compound; space group; case; experiment; functional; energy of formation [eV/atom]
MgMo2CN2; P63/mmc, No. 194; -; -; DFT (r2SCAN); -0.8
hardystonite (Ca2ZnSi2O7); -; -; -; r2SCAN+rVV10; -3.0
TmBO3; Cmcm; -; -; DFT (r2SCAN); -3.4
La2ThTe3; Immm, No. 71; -; -; r2SCAN+rVV10; -1.6
Cu2ZnSiS4; Pnma; -; -; r2SCAN+rVV10; -0.6
AlB2N3; P-62m; -; -; HSE06+D3; -1.1
LaTaN2; P4/nmm; -; -; DFT (PBE); -1.1
KH3F4; R3; -; KH3F4 (phase not stated): formation enthalpy -373 kcal/mol (298 K); DFT (r2SCAN); -2.0
K2Au2ZrTe4; C2/m, No. 12; -; -; r2SCAN+rVV10; -0.8
Hf3IrGa5; P-62m; -; -; DFT (r2SCAN); -0.6
tetragonal PbTiO3; P4mm; -; formation enthalpy -286.5 kcal/mol, or -2.485 eV/atom (distorted CaTiO3 type, 298 K); DFT (r2SCAN); -2.5
TbAlCH; R-3m, No. 166; -; -; DFT (r2SCAN); -0.6
Cs6Pb2O5; C2/m, No. 12; -; -; r2SCAN+rVV10; -1.4
LuNiGa4; Cmcm, No. 63; -; -; DFT (r2SCAN); -0.5
Hf3B6H; R3, No. 146; no spin; -; DFT (r2SCAN); -0.8
RbCoS2; C2/c, No. 15; -; -; r2SCAN+rVV10; -0.8